## In₃Ga₂P₃Sb₂ (No. 160)
WC results
computed band gap Eg: 0.00 eV

## α-AgGaO₂ (No. 166), +3% shear strain between [11-20] and [0001]
DD-PBE0 results
computed band gap Eg: 2.14 eV
expt.: unstrained AgGaO2 (α, delafossite, R-3m): band gap 2.38 eV

## HfCo5 (Cmmm)
SevenNet-0 (machine-learned potential) results
V/N: 12.1 Å³ per atom

## CaMg5Ge2O2 (Imm2)
DFT-PBEsol results
computed band gap Eg: 0.00 eV

## RuAl₇ (No. 2)
SCAN results
computed band gap Eg: 0.00 eV

## Y4Au3Cd (P4/mmm), on the lattice of Y4Au3Zn
DFT (LDA) results
electronic density of states near the Fermi level (within about 0.2 eV): 0.697 states/eV per atom

## Ti₂VC₃ (No. 123)
DFT-PBEsol results
E_f: -0.79 eV atom⁻¹

## ZrV₂C (No. 63)
DFT-r2SCAN results
V/N: 12.8 Å³ per atom

## BeZn₃S₂Se₂ (No. 35)
DFT-r2SCAN results
εs: 8.7

## Cs2Au6Se3S (Cm)
PET-MAD-S 1.6 (machine-learned potential) results
E_f: -0.53 eV atom⁻¹

## TiW₃ (No. 123)
PBEsol+DMFT results
largest persistent d-electron local moment in the paramagnet: 0.109 μB
largest instantaneous d-shell magnetic moment: 1.591 μB
quasiparticle mass enhancement 1/Z: 1.040

## CaF2 (Pnma)
r2SCAN+D3(BJ)-ATM results
remark: doubtful: it includes the strain energy of another functional's geometry
E_f: -4.25 eV atom⁻¹
expt.: CaF2 (fluorite, Fm-3m): formation enthalpy -1226.4 kJ/mol, or -4.2369 eV/atom (298 K)

## Hf₂O (No. 164)
DFT-r2SCAN results
remark: without LO-TO splitting
ω_max(Γ): 420 cm^-1

## TaSi (No. 62)
MACE-MPA-0 (machine-learned potential) results
V/N: 15.1 Å³ per atom

## GaAl2P3 (P3m1), -1.6% uniaxial strain along [0001]
AM05 results
V/N: 20.2 Å³ per atom

## VTaC₂ (No. 166)
DFT-PBEsol results
room-temperature resistivity: 31.1 μΩ cm